Calculated properties

1. PS in C2/c, at a pressure of 3 GPa: BEEF-vdW volume 21 Å³ per atom
2. CoPt<sub>3</sub> in I4/mmm: DFT (LDA) elastic constant C12 253.5 GPa, elastic constant C13 228.4 GPa, elastic constant C33 389.0 GPa, elastic constant C44 135.9 GPa, largest spin moment on one atom 1.810 μB, magnetocrystalline anisotropy (positive for an easy axis) 0.767 meV/atom [experiment: CoPt3 (L1_2 ordered, Pm-3m): ordered moment = 1.64 μB (for Co, bulk, chemically ordered, polarized neutron scattering)]
3. FrKAgAuTe<sub>2</sub> in P3m1: DFT-r2SCAN formation energy -0.8 eV per atom
4. Au<sub>2</sub>Sn<sub>3</sub>Pb in Pn-3m: HISS (remark: doubtful) density of states within about 0.4 eV of the Fermi level 0.499 states/eV per atom
5. NbRu4Al3 in Cmmm, -0.8% biaxial strain in the (100) plane: DFT-r2SCAN calculated band gap 0.0 eV
6. NbMo2Pt2Si6 in Cm: optB88-vdW (remark: doubtful: it includes the strain energy of another functional's geometry) formation energy -0.2 eV per atom
7. Cd<sub>4</sub>ZnSe<sub>3</sub>STe in C2, 20% unlike-species pairs, Imm2 ordering: DFT-PBEsol (remark: doubtful: it relaxed to a cell whose proportions differ from the given one's by over 8%) volume 27 Å³ per atom
8. NiPtAuZn in P4/mmm, ferromagnetic order: DFT-PBEsol net magnetic moment 0.1 μB per atom